With LAK on r2SCAN geometries, we obtain for InGaZnO4 (R3m) doped with selenium to 7.7×10²⁰ atoms/cm³ (1.56% of the oxygen sites) (crystal with Ga and Zn in separate layers, periodic array of neutral dopants, site beside 1 Ga and 3 Zn, at the undoped r2SCAN lattice, site symmetry 3m, no spin-orbit coupling) (remark: not checked against measurements; another form is close in energy, and other methods may prefer it; the valence band edge is ill-defined) a calculated mean position of the Se p gap level above E_VBM of 0.30 eV, a calculated Se-p impurity band bottom relative to E_V of 0.14 eV, a calculated upper bound of the Se p-derived gap state, referenced to the valence band edge of 0.42 eV, a filling fraction of the gap level with Se p character of 100 % and a Se-atom weight of the Se p gap level of 32 %.